Calculated properties

the aqueous reaction SiF3(NHCH3) + HF → CH3(NH2) + SiF4 (undissociated molecules at 1 mol/L in pure water, no explicit solvent) was studied in r2SCAN-D4/SMD//B3LYP-D4 (remark: checked against only a few measurements; the continuum hydrates HF too weakly), where its ΔrG(25 °C) equals -56.9 kJ mol⁻¹. Within LC-ωPBE-D3(BJ)/SMD//B3LYP-D4, the aqueous reaction HF + H7FO12Si8 (SMILES F[Si]12O[SiH]3O[SiH]4O[SiH]5O[SiH](O3)O[SiH](O[SiH](O5)O[SiH](O4)O1)O2) → H8F2O12Si8 (SMILES O[SiH]1O[SiH]2O[SiH]3O[SiH](O1)O[SiH]1O[SiH](O3)O[SiH](O2)O[Si](F)(F)O1) (undissociated molecules at 1 mol/L in pure water, no explicit solvent) (remark: checked against only a few measurements; the continuum hydrates HF too weakly) is found to have a ΔrG(25 °C) of 4.7 kJ mol⁻¹. Within DLPNO-CCSD(T)/CBS//B3LYP-D4 plus ωB97M-V/SMD solvation, the aqueous reaction NH2OH + SiH(GeH3)3 → Si(GeH3)3(ONH2) + H2 (undissociated molecules at 1 mol/L in pure water, no explicit solvent) (remark: checked against only a few measurements) is found to have a ΔrG(25 °C) of -32.2 kJ mol⁻¹. the conversion of HF and Ge(GeH3)3(OGeH3) to GeF(GeH3)2(OGeH3) and GeH4 in an aqueous medium (in pure water, 1 M undissociated molecules, continuum solvation only) was studied in ωB97M-V/C-PCM//B3LYP-D4 (remark: checked against only a few measurements), where its ΔrG(25 °C) equals -44.9 kJ mol⁻¹. the conversion of Br2 and Se(GeH3)(GeH2OH) to SeBr(GeH3) and GeH2Br(OH) in an aqueous medium (in pure water, 1 M undissociated molecules, continuum solvation only) was studied in r2SCAN-D4/SMD//B3LYP-D4 (remark: checked against only a few measurements), where its ΔrG(25 °C) equals -100.6 kJ mol⁻¹. Within PBE0-D3(BJ)/SMD//B3LYP-D4, the conversion of CH3C(O)OOH and SiH2(CH3)2 to CH3COOH and SiH(OH)(CH3)2 in an aqueous medium (in pure water, 1 M undissociated molecules, continuum solvation only) (remark: checked against only a few measurements) is found to have a ΔrG(25 °C) of -424.6 kJ mol⁻¹. the reaction H2O2 + Sc(OH)2(OScF2(H2O))(H2O) → ScF2(OOH)(H2O) + Sc(OH)3(H2O) in water (in pure water, 1 M undissociated molecules, continuum solvation only) was studied in r2SCAN-D4/SMD//B3LYP-D4 (remark: checked against only a few measurements), where its ΔrG(25 °C) equals 16.2 kJ mol⁻¹. Within ωB97M-V/C-PCM//B3LYP-D4, the conversion of SiF(SiH3)3 and S(O)2(OH)(OOH) to SiF(SiH3)2(OSiH3) and H2SO4 in an aqueous medium (in pure water, 1 M undissociated molecules, continuum solvation only) (remark: checked against only a few measurements) is found to have a ΔrG(25 °C) of -541.2 kJ mol⁻¹. the aqueous reaction C2H10O3Si3 (SMILES C[Si]1(C)O[SiH2]O[SiH2]O1) + H3PO4 → Si(CH3)2(OP(O)(OH)2)(OSiH2OSiH2OH) (in pure water, 1 M undissociated molecules, continuum solvation only) was studied in r2SCAN-D4/SMD//B3LYP-D4 (remark: checked against only a few measurements), where its ΔrG(25 °C) equals 0.4 kJ mol⁻¹. Within DLPNO-CCSD(T)/CBS//B3LYP-D4 plus ωB97M-V/SMD solvation, the formation of Si(OH)4 and ZrF3(OH) from H2O and ZrF3(OSi(OH)3) in an aqueous medium (in pure water, 1 M undissociated molecules, continuum solvation only) (remark: checked against only a few measurements) is found to have a ΔrG(25 °C) of 6.6 kJ mol⁻¹. Within r2SCAN-D4/SMD//B3LYP-D4, the aqueous reaction HF + TiF3(OSi(OH)3) → Si(OH)4 + TiF4 (undissociated molecules at 1 mol/L in pure water, no explicit solvent) (remark: checked against only a few measurements; the continuum hydrates HF too weakly) is found to have a ΔrG(25 °C) of -30.7 kJ mol⁻¹. the conversion of H2O and Ge(GeH3)2(OGeH3)2 to GeH4 and Ge(OH)(GeH3)(OGeH3)2 in an aqueous medium (in pure water, 1 M undissociated molecules, continuum solvation only) was studied in ωB97M-V/SMD//B3LYP-D4 (remark: checked against only a few measurements), where its ΔrG(25 °C) equals -26.1 kJ mol⁻¹ and its reaction electronic energy equals -8.0 kJ mol⁻¹. SiF3(SiH(SiH3)2) + H2O → SiF3(OH) + SiH2(SiH3)2 (in water) (in pure water, 1 M undissociated molecules, continuum solvation only) was studied in LC-ωPBE-D3(BJ)/SMD//B3LYP-D4 (remark: checked against only a few measurements), where its ΔrG(25 °C) equals -97.7 kJ mol⁻¹. the conversion of HF and SiH2(OH)2 to SiHF(OH)2 and H2 in an aqueous medium (in pure water, 1 M undissociated molecules, continuum solvation only) was studied in ωB97M-V/SMD//B3LYP-D4 (remark: checked against only a few measurements; the continuum hydrates HF too weakly), where its ΔrG(25 °C) equals -127.2 kJ mol⁻¹ and its reaction electronic energy equals -122.0 kJ mol⁻¹. Within r2SCAN-D4/SMD//B3LYP-D4, the aqueous reaction H15FSi10 (SMILES F[SiH]1[SiH]2[SiH2][SiH]3[SiH2][SiH]([SiH2]2)[SiH2][SiH]1[SiH2]3) + S(O)2(OH)(OOH) → H15FOSi10 (SMILES F[SiH]1O[SiH]2[SiH2][SiH]3[SiH2][SiH]([SiH2]2)[SiH2][SiH]1[SiH2]3) + H2SO4 (in pure water, 1 M undissociated molecules, continuum solvation only) (remark: checked against only a few measurements) is found to have a ΔrG(25 °C) of -504.2 kJ mol⁻¹. Within PBE0-D3(BJ)/SMD//B3LYP-D4, the conversion of H3PO4 and SiH2(OH)(GeH3) to H2O and P(O)(OH)2(OSiH2GeH3) in an aqueous medium (in pure water, 1 M undissociated molecules, continuum solvation only) (remark: checked against only a few measurements) is found to have a ΔrG(25 °C) of 4.0 kJ mol⁻¹.